[rev-vdW-DF2] Cs6O2ICl (11-20) surface in P-6m2, no. 187, slab thickness = 16.2 Å: theoretical bandgap energy = 1.01 eV